Calculated properties

| compound | symmetry | functional | remark | mixing energy relative to TiRh<sub>2</sub>Ni and TiRh<sub>2</sub>Pd in the P4/mmm structure [meV per atom] |
|---|---|---|---|---|
| orthorhombic Ni1 Pd1 Rh4 Ti2 | Cmmm, #65 | DFT (LDA) | doubtful: it includes the strain energy of another functional's geometry | 2.873 |